| Compound | Space group | System | Theory | Remark | Defect formation energy [eV] |
|---|---|---|---|---|---|
| CsK2Br3 | Immm | neutral Br vacancy (site 2 of 2), 30-atom cell, from the pure elements | GGA-PBEsol | - | 4.09 |
| Ba4Ca3Mg | P4/mmm | neutral V_Ca (12-fold site), 32-atom cell, from the pure elements | HSE06 | doubtful: it includes the strain energy of another functional's geometry | 0.56 |
| Ba2Ca2As2O | I4/mmm | neutral Ca_Ba, 35-atom cell, from the pure elements | r²SCAN | - | 0.22 |
| LaYFe2CGe2 | Cm | neutral V_C, 28-atom cell, from the pure elements | GGA-PBEsol | - | 2.37 |
| NbRh7 | Fm-3m | neutral C_i, 32-atom cell, Nb-rich | r²SCAN | - | 0.88 |
| VPd2NiGe2 | P-4m2 | neutral Pd_V, 24-atom cell, from the pure elements | GGA-PBEsol | - | -1.33 |
| AgSn5 | Fmmm | neutral Ag_Sn (site 2 of 3), 24-atom cell, Sn-rich | PET-OMAD-S (machine-learned potential) | doubtful: it relaxed to a cell whose proportions differ from the given one's by over 8% | 0.12 |
| Zr2CN | P3m1 | neutral V_Zr (site 3 of 6), 36-atom cell, from the pure elements | LDA | doubtful: it includes the strain energy of another functional's geometry | 6.96 |
| Y3Pd2Zn | P-3m1 | neutral V_Y (next to 4 Pd and 4 Zn), 36-atom cell, from the pure elements | GGA-PBEsol | - | 1.86 |
| Hf4ZrC2N3 | I4mm | neutral V_N (site 3 of 3), 50-atom cell, from the pure elements | SG4 | doubtful: it includes the strain energy of another functional's geometry | 3.49 |
| Hf2Nb2CN3 | P4/mmm | neutral N vacancy (next to 4 Hf and 2 Nb), 32-atom cell, from the pure elements | HSE06 | doubtful: it includes the strain energy of another functional's geometry | 2.55 |
| YbB2 | P6/mmm | neutral Yb vacancy, 54-atom cell, B-rich | GGA-PBEsol | - | 2.60 |